When the O-Cl pair (O_i–Cl_O) in alpha-alumina (space group #167) (0 charge state, S = 1/2, symmetry close to C1) is calculated with DD-PBE0 on HSE06 geometries (remark: this charge is never the stable one), the summed spin population Σρ(Al) is -0.02 electrons, the summed spin population Σρ(Cl) is 0.00 electrons and the summed spin population Σρ(O) is 1.02 electrons.
When the Sc-Hf pair (Sc_Al–Hf_Al) in 2H-aluminum nitride (q = -1, S = 1, approx. Cs point group) is calculated with r2SCAN on HSE06 geometries, the summed spin population Σρ(Al) is 0.32 electrons, the summed spin population Σρ(Hf) is 0.65 electrons, the summed spin population Σρ(N) is 0.48 electrons and the summed spin population Σρ(Sc) is 0.55 electrons.